Computed values

We ran PBEsol on tetragonal RhCuAl$_4$ (I422) and found that its formation energy is -0.44 eV/atom.